Calculated properties

Task: estimate the HSE result for T′-La2CuO4 (space group No. 139) (+2% isotropic strain within the (001) plane).
Answer: computed bandgap 0.00 eV